First-principles data

Crystal, Case, Method, Remark, Result
oxygen vacancy with added NH near the interface of monoclinic HfO2(001) on amorphous SiO2, 0.2 Å into the monoclinic HfO2 from interface 1, HISS, one site in one model; the defect moves or rebonds away from this site; not checked against measurements, "passivation reaction energy (negative if exothermic) exchanging atoms with N2 molecules and H2 molecules (Fermi level at mid-gap of monoclinic HfO2) 0.35 eV; passivation reaction energy (negative if exothermic) from NH3, releasing H2 (Fermi level at mid-gap of monoclinic HfO2) 1.58 eV"
Si dangling bond (backed by two Si and one O) with added NH2 near the interface of La-doped HfO2/SiO2 on Si(001), "0.4 Å into the Si from interface 4, the lower (001) face of Si against SiO2", hybrid DFT (HSE06), "one site in one model; the site was built around H, so may be tight; a lower structure may be missing; its depth differs with its charge; not checked against measurements", "E_pass with N2 and H2 molecules, EF at midgap of Si, negative means exothermic -2.89 eV; energy change on passivation by NH3, giving off 1/2 H2, with the Fermi level at the centre of the silicon band gap (negative if energy is released) -1.78 eV"